First-principles data

r2SCAN gives a Zn atom (bonded to 4 O; 3.86 Å from the defect) at an O vacancy (charge +2; the missing O was bonded to 3 In and 1 Ga; nearest metals In at 2.4 Å, In at 2.6 Å, Ga at 2.7 Å, In at 3.0 Å and Zn at 3.6 Å) in low-density non-crystalline InGaZnO4 (mass density 4.75 g/cm³) (remark: not checked against measurements; a learned potential made the glass; the structure isn't a minimum in HSE06; includes a lasting rearrangement of the glass; without the cell's charged background, about 0.2 eV higher per unit of positive charge; with the core hole its sign may differ) a Zn 1s binding energy shift without final-state effects, relative to the Zn average in the defect-free film of 0.09 eV and a ΔEB(Zn 1s, initial state) with respect to the same site in the defect-free cell of 0.06 eV. r2SCAN predicts that a Zn atom (bonded to 5 O; 2.72 Å from the defect) at interstitial H (charge +1; as a hydroxyl; nearest metals Zn at 2.3 Å, Zn at 2.6 Å, Zn at 2.7 Å, In at 2.8 Å and In at 2.8 Å) in non-crystalline In–Ga–Zn oxide with [In]:[Ga]:[Zn] = 4:2:3 (remark: not checked against measurements; a learned potential made the glass; without the cell's charged background, about 0.2 eV higher per unit of positive charge; with the core hole its sign may differ) has a Zn 1s binding energy shift without final-state effects, relative to the Zn average in the defect-free film of -0.15 eV and a ΔEB(Zn 1s, initial state) with respect to the same site in the defect-free cell of 0.10 eV. r2SCAN predicts that a Zn atom (bonded to 4 O; 3.57 Å from the defect) at an O vacancy holding two H (charge +2; as one H on metal and a hydroxyl; the missing O was bonded to 2 In and 2 Zn; nearest metals Zn at 2.0 Å, In at 2.1 Å, In at 2.6 Å, Zn at 3.0 Å and Zn at 3.0 Å) in non-crystalline In-Zn oxide of metal composition In:Zn = 1:2 (remark: not checked against measurements; a learned potential made the glass; without the cell's charged background, about 0.2 eV higher per unit of positive charge; with the core hole its sign may differ) has a Zn 1s binding energy shift without final-state effects, relative to the Zn average in the defect-free film of 0.08 eV and a ΔEB(Zn 1s, initial state) with respect to the same site in the defect-free cell of 0.11 eV. r2SCAN gives a Zn atom (bonded to 4 O; 2.59 Å from the defect) at an O vacancy holding two H (charge 0; as two H on metals; the missing O was bonded to 4 In; nearest metals In at 2.1 Å, In at 2.2 Å, In at 2.2 Å, In at 2.3 Å and Zn at 3.5 Å) in non-crystalline In-Zn oxide of metal composition In:Zn = 1:1 (remark: not checked against measurements; a learned potential made the glass; with the core hole its sign may differ) a Zn 1s binding energy shift without final-state effects, relative to the Zn average in the defect-free film of -0.02 eV and a ΔEB(Zn 1s, initial state) with respect to the same site in the defect-free cell of 0.02 eV. r2SCAN gives a Zn atom (bonded to 4 O and 1 H; to 4 O without the defect; 1.89 Å from the defect) at an O vacancy holding two H (charge +2; as one H on metal and a hydroxyl; the missing O was bonded to 2 Ga and 1 Zn; nearest metals Ga at 1.8 Å, Zn at 1.9 Å, Ga at 2.0 Å, Ga at 3.2 Å and Ga at 3.4 Å) in non-crystalline In–Ga–Zn oxide with [In]:[Ga]:[Zn] = 1:1:4 (remark: not checked against measurements; a learned potential made the glass; without the cell's charged background, about 0.2 eV higher per unit of positive charge; with the core hole its sign may differ) a Zn 1s binding energy shift without final-state effects, relative to the Zn average in the defect-free film of 0.89 eV and a ΔEB(Zn 1s, initial state) with respect to the same site in the defect-free cell of 0.82 eV. r2SCAN predicts that a Zn atom (neighbours O at 1.96, 1.97 and 1.99 Å; H at 1.70 Å; nearest metal Ga at 2.98 Å; 1.7 Å from the defect) at an O vacancy holding two H (charge +2; as one H on metal and a hydroxyl; the missing O was bonded to 1 In, 1 Ga and 2 Zn; nearest metals Zn at 1.7 Å, Ga at 2.0 Å, Zn at 2.1 Å, In at 3.0 Å and Ga at 3.4 Å) in non-crystalline In–Ga–Zn oxide with [In]:[Ga]:[Zn] = 3:1:2 (remark: not checked against measurements; a learned potential made the glass; includes a lasting rearrangement of the glass; without the cell's charged background, about 0.2 eV higher per unit of positive charge; with the core hole its sign may differ) has a Zn 1s binding energy shift without final-state effects, relative to the Zn average in the defect-free film of 0.85 eV and a ΔEB(Zn 1s, initial state) with respect to the same site in the defect-free cell of 0.83 eV. r2SCAN predicts that a Zn atom (bonded to 4 O; 2.83 Å from the defect) at interstitial H (charge -1; as H on metal; nearest metals In at 1.8 Å, In at 2.1 Å, Zn at 2.2 Å, Zn at 2.8 Å and Ga at 3.0 Å) in non-crystalline In–Ga–Zn oxide with [In]:[Ga]:[Zn] = 4:1:1 (remark: not checked against measurements; a learned potential made the glass; the structure isn't a minimum in HSE06; usually not the lowest form at this charge; without the cell's charged background, about 0.2 eV higher per unit of positive charge; with the core hole its sign may differ) has a Zn 1s binding energy shift without final-state effects, relative to the Zn average in the defect-free film of -0.25 eV and a ΔEB(Zn 1s, initial state) with respect to the same site in the defect-free cell of 0.02 eV. r2SCAN predicts that a Zn atom (bonded to 4 O; 3.72 Å from the defect) at an O vacancy holding two H (charge 0; as two H on metals; the missing O was bonded to 2 In and 2 Zn; nearest metals In at 2.2 Å, In at 2.2 Å, Zn at 2.6 Å, Zn at 3.1 Å and In at 3.7 Å) in non-crystalline In–Ga–Zn oxide with [In]:[Ga]:[Zn] = 2:1:2 (remark: not checked against measurements; a learned potential made the glass; with the core hole its sign may differ) has a Zn 1s binding energy shift without final-state effects, relative to the Zn average in the defect-free film of 0.60 eV and a ΔEB(Zn 1s, initial state) with respect to the same site in the defect-free cell of 0.13 eV.